Calculated properties

According to r²SCAN+rVV10, HfCaRb₂Te₄ (P2/m) has a nearest neighbours (Hf–Te) of 2.89 Å, a nearest neighbours (Ca–Te) of 3.13 Å and a nearest neighbours (Rb–Te) of 3.51 Å. According to r2SCAN, Cd₂BaF₇ (I4/mmm) has a nearest neighbours (Cd–F) of 2.30 Å and a nearest neighbours (Ba–F) of 2.74 Å. According to r²SCAN+rVV10, SrTa3Se6 (P63/mcm) has a nearest neighbours (Ta–Se) of 2.59 Å and a nearest neighbours (Sr–Se) of 3.04 Å. At the r²SCAN+rVV10 level, Rb₅SbO₄Cl₂ (Amm2) shows a nearest neighbours (Sb–O) of 1.89 Å, a nearest neighbours (Rb–O) of 2.80 Å and a nearest neighbours (Rb–Cl) of 3.13 Å. At the r²SCAN+rVV10 level, InScSr₂Te₅ (Cmc2₁) shows a nearest neighbours (In–Te) of 2.71 Å, a nearest neighbours (Sc–Te) of 2.86 Å and a nearest neighbours (Sr–Te) of 3.34 Å. According to r2SCAN, AlZn₄Ag₂ (R3̄m) has a nearest neighbours (Ag–Zn) of 2.61 Å, a nearest neighbours (Zn–Zn) of 2.68 Å and a nearest neighbours (Zn–Al) of 2.73 Å. At the r2SCAN level, ZnMn₄Nb (F4̄3m) shows a nearest neighbours (Mn–Mn) of 2.40 Å, a nearest neighbours (Mn–Zn) of 2.85 Å and a nearest neighbours (Nb–Mn) of 2.85 Å. At the r2SCAN level, Cu₂RuMgY₄ (R3̄m) shows a nearest neighbours (Y–Ru) of 2.81 Å, a nearest neighbours (Y–Cu) of 2.93 Å and a nearest neighbours (Y–Mg) of 3.15 Å. At the r²SCAN+rVV10 level, PbTlGeCl₅ (C2/c) shows a nearest neighbours (Ge–Cl) of 2.36 Å, a nearest neighbours (Pb–Cl) of 2.81 Å and a nearest neighbours (Tl–Cl) of 3.03 Å. At the r2SCAN level, Y2Pt2Ga (Immm) shows a nearest neighbours (Pt–Ga) of 2.62 Å and a nearest neighbours (Y–Pt) of 2.94 Å. According to r²SCAN+rVV10, Rb2AuBr (Cmcm) has a nearest neighbours (Au–Au) of 2.96 Å and a nearest neighbours (Rb–Br) of 3.32 Å. At the r2SCAN level, Pd₂Mg₃Sr (P6/mmm) shows a nearest neighbours (Mg–Pd) of 2.73 Å and a nearest neighbours (Sr–Pd) of 3.22 Å.